DFT results

According to vdW-DF2, orthorhombic MoWO6 (space group Pmma) (Pmma order with 33% unlike pairs) has a total energy minus that of the Pmma configuration in which 67% of pairs are unlike of -0.733 meV atom⁻¹.